Computed values

MgRh3In2 (space group P-3m1), (11-20) surface, 8.9 Å film | HSE06 | electronic DOS in a window of about ±0.2 eV centered on the Fermi energy 0.313 states/eV per atom
(001)-oriented YRuSn₂ surface (space group Cmcm), 7.4 Å film | MS0 | electronic DOS in a window of about ±0.2 eV centered on the Fermi energy 0.570 states/eV per atom
Sc₃RuAg₂ (space group P4/mmm) | PBEsol | electronic DOS in a window of about ±0.2 eV centered on the Fermi energy 0.738 states/eV per atom | G_VRH 44.81 GPa | VRH Young's modulus 118.0 GPa | elastic modulus C11 181.8 GPa | elastic modulus C12 70.26 GPa | elastic modulus C13 83.54 GPa
Ag₃CuAl₃ (space group I4mm) | SG4 | electronic DOS in a window of about ±0.2 eV centered on the Fermi energy 0.276 states/eV per atom
BaAu4As2 (space group C2/m) | HISS | electronic DOS in a window of about ±0.2 eV centered on the Fermi energy 0.179 states/eV per atom
(101̄0)-oriented Zr₃Ti₃SiAs₂ surface (space group P6̄2m), 6.0 Å film | r2SCAN | electronic DOS in a window of about ±0.2 eV centered on the Fermi energy 1.126 states/eV per atom
Ti₂SnN (space group R3m) | PBEsol | electronic DOS in a window of about ±0.2 eV centered on the Fermi energy 0.613 states/eV per atom | mean magnitude of the group velocity on the Fermi surface 3.634 10⁵ m/s | G_VRH 82.45 GPa | VRH Young's modulus 210.8 GPa | elastic modulus C11 252.6 GPa | elastic modulus C12 104.3 GPa
(110)-oriented ScPdAuZn surface (space group F4̄3m), 6.8 Å film | LDA (remark: doubtful: the k-mesh, or the interpolation on it, may be too coarse) | electronic DOS in a window of about ±0.2 eV centered on the Fermi energy 0.608 states/eV per atom
CoAgAl2 (space group I-4m2), (100) surface, 11.0 Å film | r2SCAN+rVV10 | electronic DOS in a window of about ±0.2 eV centered on the Fermi energy 0.356 states/eV per atom
(112̄0)-oriented VGe₂ surface (space group P6₂22), 8.7 Å film | HSE06 (remark: doubtful) | electronic DOS in a window of about ±0.2 eV centered on the Fermi energy 0.272 states/eV per atom
WCr (space group Imma) | LDA | electronic DOS in a window of about ±0.2 eV centered on the Fermi energy 0.636 states/eV per atom | mean magnitude of the group velocity on the Fermi surface 5.209 10⁵ m/s
(001)-oriented Ti₃Ga₂N surface (space group P4₁32), 8.5 Å film | HSE06 | electronic DOS in a window of about ±0.2 eV centered on the Fermi energy 0.382 states/eV per atom
(101̄0)-oriented MgCu₅ surface (space group R32), 6.5 Å film | BEEF-vdW | electronic DOS in a window of about ±0.2 eV centered on the Fermi energy 0.370 states/eV per atom
AuAgIn (space group I4mm) | HISS+SOC | electronic DOS in a window of about ±0.2 eV centered on the Fermi energy 0.251 states/eV per atom | mean magnitude of the group velocity on the Fermi surface 13.55 10⁵ m/s
PtNi₃ (space group I4/mmm) | r2SCAN | electronic DOS in a window of about ±0.2 eV centered on the Fermi energy 1.177 states/eV per atom | spin polarisation of the electronic states near the Fermi level -79.49 % | largest local spin magnetic moment μ_spin 0.866 μB
(112̄0)-oriented SrTiSn₃ surface (space group P6₃/mmc), 10.4 Å film | HSE06 | electronic DOS in a window of about ±0.2 eV centered on the Fermi energy 0.482 states/eV per atom
(100)-oriented V₇Mo₂ surface (space group C2/m), 4.5 Å film | r2SCAN | electronic DOS in a window of about ±0.2 eV centered on the Fermi energy 1.024 states/eV per atom
Y6N5F, (010) film, about 10 Å thick ({110} on the underlying cubic axes) | rev-vdW-DF2 | electronic DOS in a window of about ±0.2 eV centered on the Fermi energy 0.268 states/eV per atom
ScHf5C6 (space group C2/m), (010) surface, 4.9 Å film | HSE12s | electronic DOS in a window of about ±0.2 eV centered on the Fermi energy 0.333 states/eV per atom
(110)-oriented Mg₂Sc₂Cu surface (space group I4/mmm), 4.6 Å film | PBEsol | electronic DOS in a window of about ±0.2 eV centered on the Fermi energy 0.963 states/eV per atom
MnFe₂Ni₂ (space group P4/mmm) | r2SCAN | electronic DOS in a window of about ±0.2 eV centered on the Fermi energy 0.624 states/eV per atom | spin polarisation of the electronic states near the Fermi level -52.33 % | largest local spin magnetic moment μ_spin 3.680 μB
InSnBi, (100)-cut slab, about 9 Å thick, with Tl for the outermost In | GAM | electronic DOS in a window of about ±0.2 eV centered on the Fermi energy 0.559 states/eV per atom
SnGe₃ (space group Imm2) | LDA | electronic DOS in a window of about ±0.2 eV centered on the Fermi energy 0.044 states/eV per atom
(001)-oriented VGe surface (space group P2₁3), 4.8 Å film | r2SCAN | electronic DOS in a window of about ±0.2 eV centered on the Fermi energy 0.672 states/eV per atom
(001)-oriented UMoC₂ surface (space group Pnma), 16.5 Å film | LDA (VWN) | electronic DOS in a window of about ±0.2 eV centered on the Fermi energy 1.116 states/eV per atom
(112̄0)-oriented GaAl₅ surface (space group P6̄m2), 5.7 Å film | r2SCAN | electronic DOS in a window of about ±0.2 eV centered on the Fermi energy 0.372 states/eV per atom
(110)-oriented V₈Mo₃ surface (space group C2/m), 7.9 Å film | r2SCAN | electronic DOS in a window of about ±0.2 eV centered on the Fermi energy 1.101 states/eV per atom
(001)-oriented IrAg₂Zn₈ surface (space group Immm), 5.7 Å film | r2SCAN | electronic DOS in a window of about ±0.2 eV centered on the Fermi energy 0.317 states/eV per atom
Zr4RhGe (space group I422), (100) surface, 6.5 Å film | HISS+SOC | electronic DOS in a window of about ±0.2 eV centered on the Fermi energy 0.845 states/eV per atom
(101)-oriented MoRu₃Al₂ surface (space group P4/mmm), 8.5 Å film | HSE06 | electronic DOS in a window of about ±0.2 eV centered on the Fermi energy 0.485 states/eV per atom
(110)-oriented Ca₂LaNi surface (space group P4mm), 7.5 Å film | PBEsol | electronic DOS in a window of about ±0.2 eV centered on the Fermi energy 0.968 states/eV per atom
(100)-oriented Ba₂Cu₄Zn₅ surface (space group C2/m), 15.3 Å film | PBEsol | electronic DOS in a window of about ±0.2 eV centered on the Fermi energy 0.470 states/eV per atom